Simulation summary

formula, symmetry, theory, remark, ΔEf [eV atom⁻¹]
NbMoN2, P-6m2, DFT (PBE), doubtful: it includes the strain energy of another functional's geometry, -0.80
scandium arsenate (ScAsO4), I-4, r2SCAN meta-GGA, -, -2.33
barium iron tantalate (Ba2FeTaO6), P4/mmm, rSCAN, not the ground state; doubtful: it includes the strain energy of another functional's geometry, -2.92
Mg2Cd2SeTe3, Fmm2, PET-OMAD-S (machine-learned potential), -, -0.66